Relaxed structures from a DFT study of the reaction Me* + H* → CH4 (ligand's removal by adsorbed hydrogen; following CH4 → Me* + H*) on bare W(110)

They can include metastable forms and reference structures, such as a clean host or a free molecule. Learned potentials proposed many of the starting structures, and made any amorphous part.

A slab (CH4W64), relaxed in r2SCAN+rVV10 with the first 32 atoms held:
69
Lattice="10.9511 0 0 -3.6504 10.3248 0 0 0 22.5" pbc="T T F"
W 0.913 1.291 6
W 3.65 1.291 6
W 6.388 1.291 6
W 9.126 1.291 6
W 0 3.872 6
W 2.738 3.872 6
W 5.475 3.872 6
W 8.213 3.872 6
W -0.913 6.453 6
W 1.825 6.453 6
W 4.563 6.453 6
W 7.301 6.453 6
W -1.825 9.034 6
W 0.913 9.034 6
W 3.65 9.034 6
W 6.388 9.034 6
W 0 0 8.235
W 2.738 0 8.235
W 5.476 0 8.235
W 8.213 0 8.235
W -0.913 2.581 8.235
W 1.825 2.581 8.235
W 4.563 2.581 8.235
W 7.301 2.581 8.235
W -1.825 5.162 8.235
W 0.913 5.162 8.235
W 3.65 5.162 8.235
W 6.388 5.162 8.235
W -2.738 7.744 8.235
W 0 7.744 8.235
W 2.738 7.744 8.235
W 5.475 7.744 8.235
W 0.913 1.289 10.481
W 3.653 1.29 10.481
W 6.39 1.288 10.477
W 9.126 1.287 10.473
W 0.003 3.871 10.474
W 2.737 3.874 10.481
W 5.477 3.863 10.476
W 8.212 3.87 10.482
W -0.912 6.457 10.481
W 1.826 6.457 10.473
W 4.567 6.45 10.486
W 7.302 6.451 10.485
W -1.816 9.036 10.472
W 0.914 9.035 10.478
W 3.65 9.033 10.475
W 6.395 9.03 10.485
W -0.001 0.004 12.634
W 5.485 0.005 12.637
W -0.902 2.573 12.646
W 1.829 2.58 12.64
W 7.332 2.583 12.64
W -1.778 5.122 12.637
W 0.921 5.162 12.644
W 3.624 5.177 12.638
W -0.015 7.73 12.642
W 2.739 7.739 12.644
W -0.909 10.317 12.636
W 4.574 10.318 12.641
W 4.581 2.58 12.655
W 6.43 5.161 12.7
W 8.214 7.714 12.673
W 5.447 7.763 12.66
H 4.922 4.285 13.734
C 6.697 6.911 14.366
H 6.671 5.877 14.797
H 7.652 7.333 14.778
H 5.888 7.461 14.898

A slab (CH4W64), relaxed in r2SCAN+rVV10 with the first 32 atoms held:
69
Lattice="10.9511 0 0 -3.6504 10.3248 0 0 0 22.5" pbc="T T F"
W 0.913 1.291 6
W 3.65 1.291 6
W 6.388 1.291 6
W 9.126 1.291 6
W 0 3.872 6
W 2.738 3.872 6
W 5.475 3.872 6
W 8.213 3.872 6
W -0.913 6.453 6
W 1.825 6.453 6
W 4.563 6.453 6
W 7.301 6.453 6
W -1.825 9.034 6
W 0.913 9.034 6
W 3.65 9.034 6
W 6.388 9.034 6
W 0 0 8.235
W 2.738 0 8.235
W 5.476 0 8.235
W 8.213 0 8.235
W -0.913 2.581 8.235
W 1.825 2.581 8.235
W 4.563 2.581 8.235
W 7.301 2.581 8.235
W -1.825 5.162 8.235
W 0.913 5.162 8.235
W 3.65 5.162 8.235
W 6.388 5.162 8.235
W -2.738 7.744 8.235
W 0 7.744 8.235
W 2.738 7.744 8.235
W 5.475 7.744 8.235
W 0.912 1.292 10.478
W 3.649 1.293 10.481
W 6.39 1.291 10.481
W 9.129 1.293 10.473
W -0.001 3.871 10.475
W 2.735 3.872 10.478
W 5.466 3.87 10.476
W 8.209 3.875 10.486
W -0.919 6.457 10.484
W 1.822 6.452 10.473
W 4.561 6.45 10.482
W 7.299 6.453 10.485
W -1.826 9.044 10.472
W 0.911 9.035 10.481
W 3.649 9.037 10.474
W 6.392 9.036 10.481
W 2.73 0.001 12.636
W 5.473 0.003 12.641
W 8.21 0.008 12.644
W 1.827 2.591 12.637
W 7.323 2.562 12.638
W 10.033 2.582 12.643
W 0.903 5.171 12.641
W 3.641 5.192 12.641
W 0.004 7.744 12.635
W 2.726 7.751 12.646
W 5.421 7.774 12.637
W 7.293 10.306 12.642
W 4.555 2.598 12.656
W -1.798 5.142 12.659
W 6.373 5.201 12.7
W 8.185 7.734 12.672
H 6.049 3.488 13.734
C 7.934 6.036 14.366
H 6.965 5.668 14.794
H 8.013 7.077 14.778
H 8.72 5.457 14.902

A slab (CH4W64), relaxed in r2SCAN+rVV10 with the first 32 atoms held:
69
Lattice="10.9511 0 0 -3.6504 10.3248 0 0 0 22.5" pbc="T T F"
W 0.913 1.291 6
W 3.65 1.291 6
W 6.388 1.291 6
W 9.126 1.291 6
W 0 3.872 6
W 2.738 3.872 6
W 5.475 3.872 6
W 8.213 3.872 6
W -0.913 6.453 6
W 1.825 6.453 6
W 4.563 6.453 6
W 7.301 6.453 6
W -1.825 9.034 6
W 0.913 9.034 6
W 3.65 9.034 6
W 6.388 9.034 6
W 0 0 8.235
W 2.738 0 8.235
W 5.476 0 8.235
W 8.213 0 8.235
W -0.913 2.581 8.235
W 1.825 2.581 8.235
W 4.563 2.581 8.235
W 7.301 2.581 8.235
W -1.825 5.162 8.235
W 0.913 5.162 8.235
W 3.65 5.162 8.235
W 6.388 5.162 8.235
W -2.738 7.744 8.235
W 0 7.744 8.235
W 2.738 7.744 8.235
W 5.475 7.744 8.235
W 0.912 1.293 10.473
W 3.657 1.286 10.486
W 6.387 1.292 10.486
W 9.125 1.295 10.482
W 0 3.873 10.479
W 2.738 3.871 10.481
W 5.482 3.867 10.486
W 8.222 3.874 10.469
W -0.913 6.454 10.479
W 1.824 6.453 10.479
W 4.56 6.453 10.473
W 7.3 6.454 10.48
W -1.826 9.034 10.48
W 0.914 9.026 10.469
W 3.646 9.034 10.482
W 6.389 9.033 10.476
W 0.011 0.007 12.641
W 2.736 -0.001 12.634
W 10.027 2.576 12.644
W 0.889 5.179 12.636
W 6.388 5.165 12.634
W 9.115 5.152 12.64
W -2.734 7.741 12.641
W 5.473 7.731 12.641
W 0.007 7.757 12.64
W 2.739 7.756 12.644
W 4.615 10.288 12.633
W 5.493 0.009 12.681
W 1.817 2.58 12.658
W 4.559 2.584 12.672
W 7.298 2.562 12.681
W 3.649 5.171 12.658
H 3.265 3.499 13.756
C 5.809 1.7 14.386
H 5.793 0.631 14.746
H 6.812 2.071 14.746
H 5.083 2.214 15.035

A slab (CH4W64), relaxed in r2SCAN+rVV10 with the first 32 atoms held:
69
Lattice="10.9511 0 0 -3.6504 10.3248 0 0 0 22.5" pbc="T T F"
W 0.913 1.291 6
W 3.65 1.291 6
W 6.388 1.291 6
W 9.126 1.291 6
W 0 3.872 6
W 2.738 3.872 6
W 5.476 3.872 6
W 8.213 3.872 6
W -0.913 6.453 6
W 1.825 6.453 6
W 4.563 6.453 6
W 7.301 6.453 6
W -1.825 9.034 6
W 0.913 9.034 6
W 3.65 9.034 6
W 6.388 9.034 6
W 0 0 8.235
W 2.738 0 8.235
W 5.476 0 8.235
W 8.213 0 8.235
W -0.913 2.581 8.235
W 1.825 2.581 8.235
W 4.563 2.581 8.235
W 7.301 2.581 8.235
W -1.825 5.162 8.235
W 0.913 5.162 8.235
W 3.65 5.162 8.235
W 6.388 5.162 8.235
W -2.738 7.744 8.235
W 0 7.744 8.235
W 2.738 7.744 8.235
W 5.476 7.744 8.235
W 0.91 1.291 10.478
W 3.641 1.289 10.476
W 6.385 1.294 10.486
W 9.125 1.29 10.475
W -0.003 3.871 10.473
W 2.736 3.869 10.482
W 5.473 3.872 10.485
W 8.207 3.876 10.484
W -0.914 6.454 10.481
W 1.824 6.456 10.474
W 4.566 6.454 10.481
W 7.3 6.462 10.472
W -1.827 9.036 10.481
W 0.915 9.034 10.481
W 3.654 9.036 10.474
W 6.388 9.036 10.478
W 0.002 0.01 12.638
W 8.208 0 12.643
W 1.817 2.611 12.64
W 10.029 2.589 12.64
W -1.82 5.163 12.635
W 0.902 5.169 12.646
W 3.596 5.193 12.637
W -0.002 7.747 12.64
W 5.468 7.724 12.642
W 8.205 7.744 12.637
W 2.734 7.751 12.644
W 1.847 10.305 12.639
W 2.73 0.016 12.656
W 4.549 2.62 12.701
W 7.327 2.562 12.66
W 6.361 5.153 12.673
H 4.223 0.907 13.734
C 6.11 3.456 14.367
H 5.139 3.091 14.792
H 6.187 4.498 14.776
H 6.895 2.88 14.907

A slab (CH4W64), relaxed in r2SCAN+rVV10 with the first 32 atoms held:
69
Lattice="10.9511 0 0 -3.6504 10.3248 0 0 0 25" pbc="T T F"
W 0.913 1.291 6
W 3.65 1.291 6
W 6.388 1.291 6
W 9.126 1.291 6
W 0 3.872 6
W 2.738 3.872 6
W 5.476 3.872 6
W 8.213 3.872 6
W -0.913 6.453 6
W 1.825 6.453 6
W 4.563 6.453 6
W 7.301 6.453 6
W -1.825 9.034 6
W 0.913 9.034 6
W 3.65 9.034 6
W 6.388 9.034 6
W 0 0 8.235
W 2.738 0 8.235
W 5.476 0 8.235
W 8.213 0 8.235
W -0.913 2.581 8.235
W 1.825 2.581 8.235
W 4.563 2.581 8.235
W 7.301 2.581 8.235
W -1.825 5.162 8.235
W 0.913 5.162 8.235
W 3.65 5.162 8.235
W 6.388 5.162 8.235
W -2.738 7.744 8.235
W 0 7.744 8.235
W 2.738 7.744 8.235
W 5.476 7.744 8.235
W 0.91 1.291 10.478
W 3.641 1.288 10.476
W 6.385 1.294 10.486
W 9.125 1.29 10.475
W -0.003 3.871 10.473
W 2.736 3.869 10.482
W 5.473 3.872 10.485
W 8.207 3.876 10.484
W -0.914 6.454 10.481
W 1.824 6.456 10.474
W 4.566 6.454 10.481
W 7.3 6.462 10.472
W -1.827 9.036 10.481
W 0.915 9.034 10.481
W 3.654 9.036 10.474
W 6.388 9.036 10.479
W 0.002 0.01 12.638
W 8.208 0 12.643
W 1.817 2.611 12.64
W 10.029 2.589 12.641
W -1.821 5.163 12.635
W 0.902 5.169 12.646
W 3.596 5.193 12.637
W -0.002 7.747 12.64
W 5.468 7.724 12.642
W 8.205 7.744 12.637
W 2.734 7.751 12.644
W 1.847 10.305 12.639
W 2.73 0.016 12.656
W 4.549 2.62 12.701
W 7.327 2.562 12.66
W 6.361 5.153 12.673
H 4.223 0.906 13.734
C 6.111 3.456 14.367
H 5.138 3.091 14.791
H 6.187 4.498 14.777
H 6.895 2.88 14.908
